First-principles data

| formula | space group | functional | cell volume per atom [Å³/atom] |
|---|---|---|---|
| BaPdInSn | R3m | PET-OMat-S (machine-learned potential) | 30.1 |